Calculated properties

Formula & Space group & System & Theory & Remark & ⁹¹Zr nuclear quadrupole coupling constant (NQCC) [MHz] \\
\hline
monoclinic zirconia & P21/c & F–N complex (FO–NO), charge -1, spin 1/2, on the O site with 4 Zr at a mean 2.21 Å and the O site with 3 Zr at a mean 2.09 Å, about C1 symmetry, nucleus: Zr with 7 O at 2.06 to 2.30 Å, 5.7 Å from the atom with the most spin & DD-PBE0 on HSE06 geometries & not checked against measurements & -24.1 \\